Calculated properties

According to learned potential, on a structure that it relaxed and DFT didn't, the (131) surface of Sn2NiNd in Cmcm has a MLIP adsorption energy E_ads of H at the MLIP-relaxed geometry of -0.12 eV, a CH3 adsorption energy from relaxation with a machine-learned potential of 0.63 eV and a ΔE_H* − ΔE_CH3* (ML potential, structure optimized with the same potential) of -0.75 eV.